normal spinel Mg2TiO4: calculated and measured properties

Formation energy. Calculations give -2.955 eV/atom with PBEsol, -3.011 eV/atom with HSE06, -3.164 eV/atom with r2SCAN, -3.295 eV/atom with SCAN+rVV10, -3.187 eV/atom with r²SCAN+U, -3.186 eV/atom with r²SCAN+U+rVV10, -3.251 eV/atom with LDA and -3.029 eV/atom with PBE0. Experiment gives -2164 kJ/mol, or -3.2046 eV/atom (formation enthalpy, 298 K), -2164 kJ/mol, or -3.2041 eV/atom (formation enthalpy, 298 K), -2165 kJ/mol, or -3.2056 eV/atom (formation enthalpy, 298 K) and -2163.3 kJ/mol, or -3.203 eV/atom (formation enthalpy, 298 K).

Longitudinal speed of sound. Calculations give 8.87 km/s with r2SCAN, 8.628 km/s with PBEsol and 8.34 km/s with PET-OMat-S (machine-learned potential). Experiment gives 8.48 km/s (spinel, polycrystal).

Transverse speed of sound. Calculations give 4.767 km/s with PBEsol, 4.94 km/s with r2SCAN and 4.521 km/s with PET-OMat-S (machine-learned potential). Measurements give 4.67 km/s (spinel, polycrystal).